First-principles data

Q: What does DFT-r2SCAN give for Cu₂V (Immm) (remark: without LO-TO splitting)?
A: The top zone-centre optical mode is 266 1/cm.